Simulation summary

transition-state theory on rev-vdW-DF2//r²SCAN+rVV10 predicts that the reaction [C5H7O2]* + MoCl5 → Cl* + [C5H7O2]MoCl4* at a full inhibitor layer of acetylacetone (enol) (bound by Hacac + OH* → C5H7O2* + H2O; 3.3 per nm²), less one molecule per cell, on amorphous HfO2 with 6.7 OH/nm² (1.19 nm² slab cell, gas phase at 10 Pa) (remark: not checked against measurements; its electronic state is in doubt; one patch of a glass that a learned potential made; the product can fall back, so it assumes a further step that takes 1 s; with estimated vibrations) has a log10 of the site-normalized net reaction rate in s⁻¹ at 250 °C, with competing channels neglected of -13.8, a log10 of the site-normalized net reaction rate in s⁻¹ at 400 °C, with competing channels neglected of -13.8 and a log10 of the site-normalized net reaction rate in s⁻¹ at 550 °C, with competing channels neglected of -13.8.
transition-state theory on ωB97M-V//r²SCAN+rVV10 predicts that the reaction C8H11O3Si* + H* → C8H12O3Si at a full inhibitor layer of trimethoxy(phenyl)silane (bound by SiPh(OMe)3 + H* → SiC8H11O2* + CH4O; 2.1 per nm²) on amorphous SiO2 with 4.1 OH/nm² (in-plane cell area 1.45 nm²) (remark: r2SCAN+rVV10 missed its lab check on layers' densities and losses; one patch of a glass that a learned potential made; the reference surface relaxed to a lower form; the slab has a lower form; with estimated vibrations) has a log10 of the site-normalized net reaction rate in s⁻¹ at 150 °C, with competing channels neglected of -15.3, a log10 of the site-normalized net reaction rate in s⁻¹ at 250 °C, with competing channels neglected of -8.7, a log10 of the site-normalized net reaction rate in s⁻¹ at 350 °C, with competing channels neglected of -4.3 and a log10 of the site-normalized net reaction rate in s⁻¹ at 450 °C, with competing channels neglected of -1.1.
transition-state theory on HSE06-D3(BJ)//r²SCAN+rVV10 predicts that the reaction MoCl5 → MoCl4* + Cl* at a full inhibitor layer of (dimethylamino)dimethyl(octyl)silane (bound by SiMe2(nOct)(NMe2) + H* → SiC10H23* + C2H7N; 2.7 per nm²), less one molecule per cell, on amorphous Al2O3 with 7.2 OH/nm² (1.11 nm² slab cell, gas phase at 10 Pa) (remark: not checked against measurements; energies may be too low, as the slab itself rearranged; from a constrained structure, not a true saddle; in the adsorbed product the ligand only bridges to the surface; one patch of a glass that a learned potential made; the product can fall back, so it assumes a further step that takes 1 s; the slab has a lower form; the top may be a constrained point on the way into the layer; with estimated vibrations) has a log10 of the site-normalized net reaction rate in s⁻¹ at 250 °C, with competing channels neglected of -3.5, a log10 of the site-normalized net reaction rate in s⁻¹ at 400 °C, with competing channels neglected of -5.8 and a log10 of the site-normalized net reaction rate in s⁻¹ at 550 °C, with competing channels neglected of -7.2.
transition-state theory on HSE06-D3(BJ)//r²SCAN+rVV10 predicts that the reaction N-H* + MoCl5 → N-MoCl4* + HCl at a full inhibitor layer of acetic acid (bound by AcOH + NH2* → C2H3O2* + NH3; 4.3 per nm²) on amorphous Si3N4 with 4.3 NH2 and 4.3 NH per nm² (1.16 nm² cell, gas at 10 Pa) (remark: not checked against measurements; a higher saddle may lie on the way; from a constrained structure, not a true saddle; its edge-sharing tetrahedra may be unusually reactive; one patch of a glass that a learned potential made; the by-product is still bonded; the slab has a lower form; with estimated vibrations) has a log10 of the site-normalized net reaction rate in s⁻¹ at 250 °C, with competing channels neglected of 3.5, a log10 of the site-normalized net reaction rate in s⁻¹ at 400 °C, with competing channels neglected of 2.3 and a log10 of the site-normalized net reaction rate in s⁻¹ at 550 °C, with competing channels neglected of 1.6.
transition-state theory on rev-vdW-DF2//r²SCAN+rVV10 gives the reaction Ru(tmm)(CO)3 → Ru(tmm)(CO)2* + CO* (Ru(tmm)(CO)3 = tricarbonyl(trimethylenemethane)ruthenium) at a full inhibitor layer of pyrrole (bound by pyrrole → C4H4N* + ½ H2; 3.9 per nm²) on bare (100) face of TiN (1.78 nm² slab cell, gas phase at 10 Pa) (remark: not checked against measurements; from a constrained structure, not a true saddle; its electronic state is in doubt; the inhibitors move aside, over an unknown barrier; the product can fall back, so it assumes a further step that takes 1 s; with estimated vibrations) a log10 of the site-normalized net reaction rate in s⁻¹ at 150 °C, with competing channels neglected of -22.8, a log10 of the site-normalized net reaction rate in s⁻¹ at 250 °C, with competing channels neglected of -21.1 and a log10 of the site-normalized net reaction rate in s⁻¹ at 350 °C, with competing channels neglected of -19.9.
transition-state theory on r²SCAN+rVV10 predicts that the reaction [C5H7O2]* + AlMe2(OiPr) → Me* + [C5H7O2]AlMe(OiPr)* (AlMe2(OiPr) = isopropoxodimethylaluminium) at a full inhibitor layer of acetylacetone (enol) (bound by Hacac → C5H7O2* + ½ H2; 2.7 per nm²) on bare copper(111) (1.48 nm² slab cell, gas phase at 10 Pa) (remark: not checked against measurements; a product has no bond to the surface, and might desorb; from a constrained structure, not a true saddle; with estimated vibrations) has a log10 of the site-normalized net reaction rate in s⁻¹ at 150 °C, with competing channels neglected of 4.4, a log10 of the site-normalized net reaction rate in s⁻¹ at 250 °C, with competing channels neglected of 4.3 and a log10 of the site-normalized net reaction rate in s⁻¹ at 350 °C, with competing channels neglected of 4.2.
transition-state theory on optB88-vdW//r²SCAN+rVV10 gives the reaction [C6H13S]* + Ru(tmm)(CO)3 → [C6H13S]Ru(tmm)(CO)2* + CO (Ru(tmm)(CO)3 = tricarbonyl(trimethylenemethane)ruthenium) at a full inhibitor layer of hexanethiol (bound by HexSH → C6H13S* + ½ H2; 5.7 per nm²), less one molecule per cell, on bare Ru(0001) (1.57 nm² cell, gas at 10 Pa) (remark: not checked against measurements; from a constrained structure, not a true saddle; the final products' energy is unknown; with estimated vibrations) a log10 of the site-normalized net reaction rate in s⁻¹ at 150 °C, with competing channels neglected of -25.7, a log10 of the site-normalized net reaction rate in s⁻¹ at 250 °C, with competing channels neglected of -21.0 and a log10 of the site-normalized net reaction rate in s⁻¹ at 350 °C, with competing channels neglected of -17.8.
transition-state theory on r²SCAN+rVV10 predicts that the reaction O-H* + HfCp(OMe)3 → O-Hf(C5H5)(OMe)2* + MeOH (HfCp(OMe)3 = (cyclopentadienyl)trimethoxohafnium) on hydroxylated monoclinic ZrO2(-111) facet bearing 4.5 bridging OH groups per square nanometer (1.33 nm² slab cell, gas phase at 10 Pa) (remark: this method missed its lab check on sticking probabilities; a lower path may exist; includes a rearrangement of the surface; with estimated vibrations) has a log10 of the site-normalized net reaction rate in s⁻¹ at 150 °C, with competing channels neglected of -0.7, a log10 of the site-normalized net reaction rate in s⁻¹ at 250 °C, with competing channels neglected of 1.6, a log10 of the site-normalized net reaction rate in s⁻¹ at 350 °C, with competing channels neglected of 3.1 and a log10 of the site-normalized net reaction rate in s⁻¹ at 450 °C, with competing channels neglected of 3.9.
transition-state theory on rev-vdW-DF2//r²SCAN+rVV10 predicts that the reaction [S]* + Hf(OtBu)4 → OtBu* + [S]Hf(OtBu)3* (Hf(OtBu)4 = tetrakis(tert-butoxo)hafnium) at a full inhibitor layer of butanethiol (bound by BuSH → C4H9* + S* + ½ H2; 2.7 per nm²), less one molecule per cell, on bare tungsten(110) (1.48 nm² slab cell, gas phase at 10 Pa) (remark: not checked against measurements; from a constrained structure, not a true saddle; the product can fall back, so it assumes a further step that takes 1 s; the separated products may be too high; with estimated vibrations) has a log10 of the site-normalized net reaction rate in s⁻¹ at 150 °C, with competing channels neglected of -18.8, a log10 of the site-normalized net reaction rate in s⁻¹ at 250 °C, with competing channels neglected of -19.3 and a log10 of the site-normalized net reaction rate in s⁻¹ at 350 °C, with competing channels neglected of -19.7.
transition-state theory on HSE06-D3(BJ)//r²SCAN+rVV10 gives the reaction O-H* + Hf(NMe2)4 → O-Hf(NMe2)3* + HNMe2 (Hf(NMe2)4 = tetrakis(dimethylamido)hafnium) at a full inhibitor layer of butylphosphonic acid (bound by BuPO3H2 + OH* → PC4H10O3* + H2O; 3.4 per nm²) on amorphous TiO2 with 4.1 OH per nm² (1.46 nm² cell, gas at 10 Pa) (remark: not checked against measurements; from a constrained structure, not a true saddle; one patch of a glass that a learned potential made; the final products' energy is unknown; with estimated vibrations) a log10 of the site-normalized net reaction rate in s⁻¹ at 150 °C, with competing channels neglected of -72.2, a log10 of the site-normalized net reaction rate in s⁻¹ at 250 °C, with competing channels neglected of -59.6 and a log10 of the site-normalized net reaction rate in s⁻¹ at 350 °C, with competing channels neglected of -51.0.
transition-state theory on r²SCAN+rVV10 predicts that the reaction Hf(NMe2)4 → HfC8H24N4(H2)* (in which the surface's O-H bond parts, with what it took from the surface in brackets; Hf(NMe2)4 = tetrakis(dimethylamido)hafnium) at a full inhibitor layer of bis(dimethylamino)dimethylsilane (bound by SiMe2(NMe2)2 + H* → SiC4H12N* + C2H7N; 3.1 per nm²), less one molecule per cell, on amorphous Ta2O5 with 4.7 OH/nm² (1.27 nm² slab cell, gas phase at 10 Pa) (remark: not checked against measurements; a lower path may exist; from a constrained structure, not a true saddle; one patch of a glass that a learned potential made; the slab has a lower form; with estimated vibrations) has a log10 of the site-normalized net reaction rate in s⁻¹ at 150 °C, with competing channels neglected of -7.2, a log10 of the site-normalized net reaction rate in s⁻¹ at 250 °C, with competing channels neglected of -7.1 and a log10 of the site-normalized net reaction rate in s⁻¹ at 350 °C, with competing channels neglected of -7.1.
transition-state theory on r²SCAN+rVV10 predicts that the reaction Mo(PhEt)2 → Mo(PhEt)* + PhEt* (Mo(PhEt)2 = bis(ethylbenzene)molybdenum) at a full inhibitor layer of pyridine (bound by pyridine → C5H4N* + ½ H2; 4.6 per nm²) on bare molybdenum(110) (1.54 nm² slab cell, gas phase at 10 Pa) (remark: not checked against measurements; a structure isn't fully relaxed; a surface atom is drawn up, over an unknown barrier; from a constrained structure, not a true saddle; the final products' energy is unknown; with estimated vibrations) has a log10 of the site-normalized net reaction rate in s⁻¹ at 150 °C, with competing channels neglected of -76.0, a log10 of the site-normalized net reaction rate in s⁻¹ at 250 °C, with competing channels neglected of -61.6 and a log10 of the site-normalized net reaction rate in s⁻¹ at 350 °C, with competing channels neglected of -51.9.